First-principles data

bond-breaking step that turns adsorbed AlF3 into adsorbed AlF2 plus fluorine adatom on Al/Ru-terminated RuAl(110) by rev-vdW-DF2 → Al-F distance in the transition state (breaking bond) 2.46 Å, magnitude of the transition state's imaginary frequency (rigid slab) 125 cm-1, net Bader charge on the adsorbate in the transition state -0.57 e, zero-point correction to the forward barrier -0.03 eV